First-principles data

A Zr atom (in C4H13N2Zr; bonded to H and 2 N, and to 2 O of the surface) of the adsorbed product of the step O-Zr(NMe2)3* → O-ZrH(NMe2)2* + MeN=CH2 (earlier: Zr(NMe2)4 binds at O-H and loses NMe2 as HNMe2) on (101) face of alpha-cristobalite SiO₂ carrying 4.9 hydroxyls per square nanometre as single silanols (at a coverage of 0.61/nm²) was studied in r2SCAN+rVV10 (remark: the product may have lower forms), where its interatomic distance between bonded Zr and H atoms equals 1.92 Å, its interatomic distance between bonded Zr and N atoms equals 2.03 Å, its length of the shortest bond from zirconium to surface oxygen equals 1.99 Å, its maximum Zr–O bond distance to the substrate equals 2.52 Å and its z − z(top heavy atom of the adsorbate-free surface) equals 1.3 Å.